Computed values

1. tetragonal In$_{3}$Ti in I4/mmm: r²SCAN-L DOS within ~0.2 eV of E$_{F}$ 0.538 states/eV per atom, mean carrier speed at the Fermi energy 4.302 10⁵ m/s
2. monoclinic Ni$_{3}$Ti$_{2}$ in C2/m, keeping the Ti$_{2}$Au$_{3}$ lattice: DFT-PBEsol DOS within ~0.2 eV of E$_{F}$ 1.014 states/eV per atom
3. rhombohedral Al$_{4}$CuRh in R$\bar{3}$m: DFT-PBEsol DOS within ~0.2 eV of E$_{F}$ 0.360 states/eV per atom, modulus of rigidity (Hill average) 45.92 GPa, aggregate Young's modulus Y (VRH) 121.5 GPa, elastic stiffness constant C$_{11}$ 169.3 GPa, elastic stiffness constant C$_{12}$ 83.89 GPa, elastic stiffness constant C$_{13}$ 84.82 GPa
4. orthorhombic NbTa$_{2}$ZrB$_{4}$ in Pmm2: hybrid DFT (HSE06) DOS within ~0.2 eV of E$_{F}$ 0.196 states/eV per atom
5. cubic CuWTa$_{2}$ in Fm$\bar{3}$m: hybrid DFT (HSE06) DOS within ~0.2 eV of E$_{F}$ 0.640 states/eV per atom, mean carrier speed at the Fermi energy 3.608 10⁵ m/s, modulus of rigidity (Hill average) 65.80 GPa, aggregate Young's modulus Y (VRH) 179.5 GPa, elastic stiffness constant C$_{11}$ 280.6 GPa, elastic stiffness constant C$_{12}$ 189.6 GPa
6. orthorhombic MoWNbSi$_{6}$ in Fmm2: hybrid DFT (HSE06) DOS within ~0.2 eV of E$_{F}$ 0.238 states/eV per atom
7. rhombohedral ZnHf$_{2}$N in R$\bar{3}$m, under biaxial strain of +2.4% in the (0001) plane: DFT (r2SCAN) DOS within ~0.2 eV of E$_{F}$ 0.339 states/eV per atom, mean carrier speed at the Fermi energy 5.076 10⁵ m/s, E(ε) − E(0) 15.94 meV atom⁻¹, average in-plane normal stress (+ tensile, − compressive) 6.922 GPa
8. tetragonal Ag$_{2}$BaAs$_{2}$ in P4/mmm: DFT-PBEsol DOS within ~0.2 eV of E$_{F}$ 0.395 states/eV per atom, isotropically averaged Drude plasma energy 5.574 eV, in-plane Drude plasma frequency 4.220 eV, bare c-axis plasma frequency ω$_{p}$,c 7.589 eV, bulk resistivity × MFP, directional mean 14.17 10⁻¹⁶ Ω m², in-plane ρ$_{0}$ × λ (⊥ c) 21.39 10⁻¹⁶ Ω m²
9. orthorhombic GaAu$_{2}$Y$_{2}$ in Cmmm: DFT (LDA) DOS within ~0.2 eV of E$_{F}$ 0.585 states/eV per atom
10. orthorhombic Sn$_{2}$Zr in Fddd: DFT-PBEsol DOS within ~0.2 eV of E$_{F}$ 0.356 states/eV per atom, isotropically averaged Drude plasma energy 4.574 eV, bulk resistivity × MFP, directional mean 17.75 10⁻¹⁶ Ω m²
11. monoclinic Ge$_{3}$S$_{4}$Se$_{2}$ in C2/m: rev-vdW-DF2 DOS within ~0.2 eV of E$_{F}$ 0.106 states/eV per atom
12. orthorhombic AgAuCa in Imma, keeping the CaRhAg lattice: DFT-PBEsol DOS within ~0.2 eV of E$_{F}$ 0.551 states/eV per atom, isotropically averaged Drude plasma energy 4.952 eV, bulk resistivity × MFP, directional mean 11.88 10⁻¹⁶ Ω m²
13. trigonal V$_{6}$N in P$\bar{3}$1m, keeping the Ti$_{6}$N lattice: optB88-vdW DOS within ~0.2 eV of E$_{F}$ 1.772 states/eV per atom
14. cubic IrPtSi in F$\bar{4}$3m: DFT-PBEsol DOS within ~0.2 eV of E$_{F}$ 0.295 states/eV per atom, mean carrier speed at the Fermi energy 10.47 10⁵ m/s, modulus of rigidity (Hill average) 98.14 GPa, aggregate Young's modulus Y (VRH) 261.6 GPa, elastic stiffness constant C$_{11}$ 486.3 GPa, elastic stiffness constant C$_{12}$ 147.9 GPa
15. inverse perovskite InSc$_{3}$N, -2.4% strain applied along the [110] axis: OFR2 DOS within ~0.2 eV of E$_{F}$ 0.467 states/eV per atom, E(ε) − E(0) 6.949 meV atom⁻¹, longitudinal stress in uniaxial tension (+) or compression (−) -5.439 GPa
16. TiVNi in I4mm: hybrid DFT (HSE06) DOS within ~0.2 eV of E$_{F}$ 0.704 states/eV per atom, mean carrier speed at the Fermi energy 3.285 10⁵ m/s